Simulation summary

[DFT (r2SCAN)] K5Tl(CO3)Se3 (P-1): K 3p orbital occupancy per atom = 6.0, potassium 3p band centre (filled states only, valence band top at zero) = -13.12 eV, Tl 6s orbital occupancy per atom = 1.2, thallium 6s band centre (filled states only, valence band top at zero) = -5.85 eV, Tl 6p orbital occupancy per atom = 1.4, thallium 6p band centre (filled states only, valence band top at zero) = -3.02 eV
[r²SCAN+rVV10] LiInGaI3 (lithium indium gallium iodide) (No. 11): In 5s orbital occupancy per atom = 1.9, indium 5s band centre (filled states only, valence band top at zero) = -3.19 eV, In 5p orbital occupancy per atom = 1.0, Ga 4s orbital occupancy per atom = 1.9, gallium 4s band centre (filled states only, valence band top at zero) = -3.77 eV, Ga 4p orbital occupancy per atom = 1.1
[r²SCAN+rVV10] La4CoBiSb (lanthanum cobalt bismuth antimonide) (No. 63): Bi 6s orbital occupancy per atom = 1.6, mean energy of the filled bismuth 6s states measured from the Fermi level = -10.91 eV, Bi 6p orbital occupancy per atom = 3.7, mean energy of the filled bismuth 6p states measured from the Fermi level = -2.46 eV, Sb 5s orbital occupancy per atom = 1.5, mean energy of the filled antimony 5s states measured from the Fermi level = -9.27 eV
[DFT (r2SCAN)] CsGaCr2O8 (cesium gallium chromium oxide) (No. 164): Cs 5p orbital occupancy per atom = 5.9, cesium 5p band centre (filled states only, valence band top at zero) = -5.51 eV, Ga 4s orbital occupancy per atom = 0.4, gallium 4s band centre (filled states only, valence band top at zero) = -6.62 eV, Ga 4p orbital occupancy per atom = 0.7, gallium 4p band centre (filled states only, valence band top at zero) = -4.59 eV
[DFT (r2SCAN)] intermetallic HfMo2Ga2 (No. 127): Hf 5d orbital occupancy per atom = 2.9, mean energy of the filled hafnium 5d states measured from the Fermi level = -2.41 eV, Mo 4d orbital occupancy per atom = 5.4, mean energy of the filled molybdenum 4d states measured from the Fermi level = -2.27 eV, Ga 4s orbital occupancy per atom = 1.0, mean energy of the filled gallium 4s states measured from the Fermi level = -7.64 eV
[r²SCAN+rVV10] PuS2Cl2 (No. 12): Pu 6d orbital occupancy per atom = 2.2, Pu 5f orbital occupancy per atom = 5.1, plutonium 5f band centre (filled states only, valence band top at zero) = -1.30 eV, S 3p orbital occupancy per atom = 4.1, sulfur 3p band centre (filled states only, valence band top at zero) = -2.76 eV, Cl 3p orbital occupancy per atom = 5.3
[r²SCAN+rVV10] barium tartrate (No. 19): O 2p orbital occupancy per atom = 4.8, oxygen 2p band centre (filled states only, valence band top at zero) = -3.01 eV
[DFT (r2SCAN)] intermetallic Ba2MgAg3In4 (No. 115): In 5p orbital occupancy per atom = 2.7, mean energy of the filled indium 5p states measured from the Fermi level = -1.86 eV